First-principles data

We ran r²SCAN on the (100) face of Pt2GdGe2 in P4/nmm (6.4 Å thin film) (remark: doubtful) and found that its spin polarization near EF is -0.14 %.

We ran HSE on the (100) face of MnKTe2 in I-4m2 (6.4 Å thin film) (remark: doubtful) and found that its spin polarization near EF is 100 %.

We ran GGA-PBEsol on the (110) face of AlNiPt2Co2 in P4mm (3.8 Å thin film) (remark: doubtful) and found that its spin polarization near EF is -64.05 %.

When a neutral S-site vacancy (site 1 of 8) in MoNb2SnS8 in P3m1 (simulation box of 36 atoms) is calculated with r2SCAN+rVV10, the spin polarization near EF is -23.15 % and the maximum local spin moment is 0.475 μB.

When a Te dopant on a Se site (next to 1 Sn and 2 Ta) in TaSn2VSe8 in P2/m (1-in-16 replacement) is calculated with r2SCAN+D3(BJ) (remark: doubtful: the cells may differ in a second way, such as a distortion that only some of them made, so their differences needn't come from the stated change), the spin polarization near EF is 37.14 %, the total spin magnetic moment of the cell is 2.611 μB and the maximum local spin moment is 1.650 μB.

When the (110) face of Heusler AlRh2Mn (6.3 Å thin film) is calculated with HSE (remark: doubtful), the spin polarization near EF is -19.97 %.

We ran AM05 on a thin film exposing the (110) face of Au4MnY (thickness ~8 Å, Ag replacing the outermost Au atoms) (remark: doubtful) and found that its spin polarization near EF is -18.07 %.

We ran r²SCAN on the (11-20) face of Cu4Co3 in R3m (3.7 Å thin film) (remark: doubtful) and found that its spin polarization near EF is -47.12 %.